Computed values

At the DFT-r2SCAN level, holmium scandium boride (HoScB4) in P6/mmm, No. 191 shows a calculated density of 6.40 g/cm^3, an energy above the lowest-energy combination of other phases of 13 meV/atom and a DOS at the Fermi level of 0.29 per eV per atom.
Experiment gives HNO3 (P21/c) a density of 1.895 g/cm³ (single crystal, calculated from lattice constants, X-ray). According to r2SCAN+rVV10, HNO3 in Cmc21, No. 36 has a calculated density of 1.86 g/cm^3, an energy above the lowest-energy combination of other phases of 27 meV/atom and a crystal binding energy relative to isolated atoms of 3.61 eV atom⁻¹.
At the DFT-PBEsol level, LaB2 in P6/mmm shows a calculated density of 6.68 g/cm^3 and a DOS at the Fermi level of 0.63 per eV per atom.
At the r2SCAN+rVV10 level, LiScS2O8 in P-4, No. 81 shows a calculated density of 2.08 g/cm^3, an energy above the lowest-energy combination of other phases of 137 meV/atom and a crystal binding energy relative to isolated atoms of 4.98 eV atom⁻¹.
According to DFT-r2SCAN, titanium copper germanide (Ti6CuGe) in Pm-3, No. 200 has a calculated density of 5.63 g/cm^3, an energy above the lowest-energy combination of other phases of 39 meV/atom, a crystal binding energy relative to isolated atoms of 4.74 eV atom⁻¹ and a DOS at the Fermi level of 0.59 per eV per atom.
At the r2SCAN+rVV10 level, gadolinium tin bromide (Gd2SnBr2) in P-3m1, No. 164 shows a calculated density of 6.21 g/cm^3, an energy above the lowest-energy combination of other phases of 45 meV/atom, a crystal binding energy relative to isolated atoms of 4.50 eV atom⁻¹ and a DOS at the Fermi level of 0.06 per eV per atom.
At the r2SCAN+rVV10 level, silver lead tin telluride (Ag2PbSnTe3) in Pnma, No. 62 shows a calculated density of 7.17 g/cm^3, an energy above the lowest-energy combination of other phases of 84 meV/atom and a crystal binding energy relative to isolated atoms of 3.09 eV atom⁻¹.
In experiments on LiAlH4 (P21/c), the density is 0.92 g/cm³ and the cohesive energy is 1472.7 kJ/mol (298 K). According to DFT-r2SCAN, LiAlH4 in Cmmm has a calculated density of 1.22 g/cm^3, an energy above the lowest-energy combination of other phases of 9 meV/atom and a crystal binding energy relative to isolated atoms of 2.64 eV atom⁻¹.
At the DFT-PBE level, PbBi2O4 in Cmc21 shows a calculated density of 7.85 g/cm^3, an energy above the lowest-energy combination of other phases of 11 meV/atom and a crystal binding energy relative to isolated atoms of 4.08 eV atom⁻¹.
At the DFT-r2SCAN level, titanium tungsten silicide (TiWSi) in I4mm, No. 107 shows a calculated density of 9.67 g/cm^3, a crystal binding energy relative to isolated atoms of 6.10 eV atom⁻¹ and a DOS at the Fermi level of 0.394 per eV per atom.
According to DFT-r2SCAN, barium cadmium oxide (BaCdO2) in Cmc21, No. 36 has a calculated density of 6.64 g/cm^3 and a crystal binding energy relative to isolated atoms of 4.20 eV atom⁻¹.
At the DFT-r2SCAN level, Cs2SiTe3 in C2/m, No. 12 shows a calculated density of 4.06 g/cm^3, an energy above the lowest-energy combination of other phases of -7 meV/atom and a crystal binding energy relative to isolated atoms of 3.00 eV atom⁻¹.
At the DFT-r2SCAN level, lithium calcium nickel nitride (LiCa2NiN2) in Pmmm, No. 47 shows a calculated density of 3.18 g/cm^3, an energy above the lowest-energy combination of other phases of -11 meV/atom and a crystal binding energy relative to isolated atoms of 4.11 eV atom⁻¹.
According to DFT-r2SCAN, tantalum dihydride (TaH2) in Pnma, No. 62 has a calculated density of 13.39 g/cm^3, an energy above the lowest-energy combination of other phases of 84 meV/atom, a crystal binding energy relative to isolated atoms of 4.26 eV atom⁻¹ and a DOS at the Fermi level of 0.26 per eV per atom.
In experiments on Al2Li2Si3O10 (high-quartz solid solution, P6222), the density is 2.39 g/cm³ (single crystal). At the DFT-r2SCAN level, Al2Li2Si3O10 in P3121, No. 152 shows a calculated density of 2.39 g/cm^3, an energy above the lowest-energy combination of other phases of 18 meV/atom and a crystal binding energy relative to isolated atoms of 6.12 eV atom⁻¹.
At the r2SCAN+rVV10 level, dilithium tetrachlorozincate (Li2ZnCl4) in I-42m, No. 121 shows a calculated density of 2.35 g/cm^3, an energy above the lowest-energy combination of other phases of 21 meV/atom and a crystal binding energy relative to isolated atoms of 3.26 eV atom⁻¹.